Crystal; Case; Method; Remark; ΔEr for forming the adsorbed products from the non-interacting reactants [eV]; ΔEr for non-interacting reactants going to non-interacting products [eV]
amorphous HfO2 with 6.7 OH per 100 Å² of surface; "reaction O-H* + ZrCp(NMe2)3 → O-Zr(C5H5)(NMe2)2* + HNMe2 (ZrCp(NMe2)3 = (cyclopentadienyl)tris(dimethylamido)zirconium) at a full inhibitor layer of butanethiol (bound by BuSH + OH* → C4H9S* + H2O; 3.3 per nm²), simulation cell cross-section 1.19 nm²"; HSE06-D3(BJ)//r²SCAN+rVV10; "not checked against measurements; a surface atom is drawn up, over an unknown barrier; one patch of a glass that a learned potential made"; -0.15; 0.04